DFT results

DFT (PBE) predicts that ZrTiO<sub>4</sub> (P2<sub>1</sub>2<sub>1</sub>2, no. 18) ((010) in-plane biaxial strain of -1%) has a longest Zr–neighbour distance in the first coordination sphere of 2.214 Å and an ε<sub>zz</sub> (z normal to the (010) plane) of 0.897 %.
DFT (PBE) gives GaAlN<sub>2</sub> (Cm, no. 8) ((001) in-plane biaxial strain of +1.2%) a cell volume per atom of 11.4 Å³ per atom.
DFT (PBE) predicts that ScTaMnCo (P4mm) has an a-axis length of 3.092 Å, a c lattice constant of 6.215 Å, a ρ of 9.495 g/cm³ and an average nearest-neighbor distance ⟨d<sub>NN</sub>⟩ of 2.639 Å.
DFT (PBE) predicts that CoNiSn<sub>2</sub> (P4/mmm, no. 123) has a lowest zone-centre optic mode frequency (negative when imaginary) of 53.43 cm^-1.
PBE+D3(BJ) predicts that AlBNSb (P-6m2, no. 187) (remark: without LO-TO splitting) has a highest Γ-point phonon frequency of 932 cm^-1.
HSE06@PBE gives Ga<sub>2</sub>AlP<sub>3</sub> (Cc, no. 9) a theoretical VBM–CBM gap of 2.29 eV.
PBE+D3(BJ) gives Td-TaIrTe<sub>4</sub> a cell volume per atom of 25.3 Å³ per atom.
r²SCAN0 gives 2H-WSe<sub>2</sub> ((0001) in-plane biaxial strain of +1%) a theoretical smallest valence-to-conduction band gap at the same k-point of 2.805 eV. When unstrained WSe2 (2H, P63/mmc) is measured, the smallest direct gap is 1.73 eV.
r2SCAN meta-GGA predicts that Mg<sub>3</sub>Zn<sub>3</sub>S<sub>5</sub>Se (P3m1, no. 156) (-0.75% axial strain in the [11-20] direction) has a theoretical smallest valence-to-conduction band gap at the same k-point of 2.375 eV.
PET-OMAD-S (machine-learned potential) gives MgCdZnO<sub>3</sub> (P3m1, no. 156) (+4.5% [0001] uniaxial strain, lateral dimensions fixed) (remark: without LO-TO splitting) a highest Γ-point phonon frequency of 539 cm^-1.
DFT (PBE) predicts that Ag<sub>2</sub>PdSn (Pm, no. 6) (+0.8% axial strain in the [100] direction) has an a-axis length of 5.276 Å, a unit-cell parameter b of 4.751 Å, a c lattice constant of 5.855 Å, a ρ of 9.981 g/cm³, an average nearest-neighbor distance ⟨d<sub>NN</sub>⟩ of 2.843 Å and a d<sub>min</sub>(Ag–first shell) of 2.870 Å.
revPBE predicts that GaBSb<sub>2</sub> (P3m1, no. 156) has a DOS within ~0.2 eV of E<sub>F</sub> of 0.073 states/eV per atom.